Formula; Symmetry; Case; Theory; net magnetization [Bohr magnetons per atom]
Ni1 Pt7; Fm-3m; ferromagnetic; r2SCAN; 0.4